Simulation summary

Hf2Zn [I4/mmm], (100) surface, 11.2 Å film | r2SCAN+SOC (remark: doubtful: it includes the strain energy of another functional's geometry) | E_surf 2.15 J m-2
calcium yttrium tin nitride (CaY2SnN) [P4/mmm], neutral native Sn interstitial, cell size N_atoms = 30 | r²SCAN | largest displacement magnitude among host-lattice atoms 1.274 angstrom
scandium tantalum niobium carbide (Sc3Ta2NbC6) [C2/m], (010)-oriented surface, 9.5 Å thick | HSEsol+SOC | calculated bandgap 0.00 eV
Y6P3TeSe2 [P-1], Cl substituting for P (site 2 of 2), 1 in 9 | r²SCAN | cell parameter a 4.065 angstrom | b-axis length 8.269 angstrom | lattice parameter c 9.199 angstrom | mean distance between the dopant and its 6 nearest neighbours 2.996 angstrom | volume change per atom 0.102 %
La-Zn compound La3Zn2 [I4/mmm], (101)-oriented surface, 11.0 Å thick | LDA (remark: doubtful: it includes the strain energy of another functional's geometry) | E_surf 1.09 J m-2
tungsten titanium oxide (WTi2O6), (10-10) thin film, about 13 Å thick, orientation given in the ordered crystal's axes, with niobium in place of the outermost titanium | HSE06 | density of states N(E) averaged over approximately E_F ± 0.2 eV 0.337 states/eV per atom
palladium tin selenide (PdSnSe4), free-standing 2D crystal | r²SCAN | electron affinity χ 5.21 eV
Sc-Mo-Al-In compound ScMo2AlIn3 [Fmm2] | PBEsol | volume 18.8 Å3/atom
Ir-Rh-Ni compound IrRhNi2 [I-4m2], Au on the Rh site, 1 of 9 replaced | PET-OMAD-S (machine-learned potential) | energy of substitution 1.02 eV
Co-Fe compound CoFe [Pm-3m], (110)-oriented surface, 7.9 Å thick | TM | density of states N(E) averaged over approximately E_F ± 0.2 eV 0.573 states/eV per atom | degree of spin polarisation around E_F -49.13 % | maximum local spin moment 2.882 μ_B
Pt-Pd-Cu compound PtPdCu2, (110) thin film, roughly 8 Å in thickness, outermost Cu sites occupied by Mg | PBEsol | workfunction 4.25 eV
GdVO4 [I41/amd] | DD-PBE0 | calculated largest gap near E_F 4.911 eV | calculated energy gap between occupied and unoccupied states 4.911 eV | maximum local spin moment 6.838 μ_B
ordered W0.8Mo0.2Si2 [C2/m], (001)-oriented surface, 14.8 Å thick | r²SCAN | E_surf 2.28 J m-2
C4O3Ti8 [C2/m], neutral Ti-site vacancy (next to 2 C and 3 O), cell size N_atoms = 30 | HSE06 | density of states N(E) averaged over approximately E_F ± 0.4 eV 0.310 states/eV per atom
Y-Ir-Pt-Al compound Y2IrPt3Al4 [P-4m2], Sn on the Al site (site 1 of 3), 1 of 16 replaced | r2SCAN+SOC (remark: doubtful: it includes the strain energy of another functional's geometry) | energy of substitution 0.98 eV
barium gold bismuth antimonide (BaAu2BiSb) [P4/nmm], (100)-oriented surface, 9.9 Å thick | HSE06 | workfunction 3.77 eV
W-Pd compound WPd12 [Im-3], (001)-oriented surface, 3.7 Å thick | r²SCAN | density of states N(E) averaged over approximately E_F ± 0.2 eV 1.071 states/eV per atom
barium magnesium sulfide (BaMgS2) [Pnma], (001)-oriented surface, 13.8 Å thick | HSE06 (remark: doubtful: the cell's symmetry or starting geometry may have kept it from a lower structure) | calculated bandgap 3.22 eV
elemental gallium (Ga) [Cmcm] | PBEsol | density of states N(E) averaged over approximately E_F ± 0.4 eV 0.353 states/eV per atom
La2Zr3Zn2 [R3m], (11-20) surface, 10.2 Å film | r2SCAN+SOC | workfunction 3.17 eV
Sc-Cu-Sn compound Sc2Cu2Sn [Cmmm], (110)-oriented surface, 11.9 Å thick | r2SCAN+SOC | workfunction 3.37 eV
ScTi2Zn6 [P6/mmm], (10-10) surface, 19.1 Å film | r2SCAN+rVV10 | workfunction 4.70 eV
palladium nickel silicide (Pd3NiSi4) [Pm], Ga on the Si site (site 2 of 4), 1 of 16 replaced | HSE06 | density of states N(E) averaged over approximately E_F ± 0.4 eV 0.219 states/eV per atom
Y-Rh-Zn compound YRh2Zn3 [P6/mmm], Al on the Zn site, 1 of 18 replaced | PBEsol | energy of substitution -0.73 eV